1. wurtzite GaN, O_i, q = -2: DFT-r2SCAN O–N distance (4th to 6th nearest N atoms) 2.51 Å, O–N stretching force constant for the 4th to 6th nearest N atoms 5.9 eV/Å²
2. wurtzite AlN, O_i, neutral charge state: DFT-r2SCAN O–N distance to the 2nd nearest N atom 2.36 Å, radial O–N force constant kr (2nd closest neighbouring N atom) 4.7 eV/Å²
3. cubic BN (F-43m, No. 216), O_i, +1 charge state with 1 unpaired e⁻: DFT-HSE06 (remark: from a small supercell, whose images affect the defect strongly) dNN(O–N) 1.27 Å, bond-stretching force constant k between O and its nearest N neighbor 59.0 eV/Å², distance between O and its 2 nearest B neighbours 1.48 Å, spring constant along the O–B axis for each of the 2 nearest B atoms 10.4 eV/Å²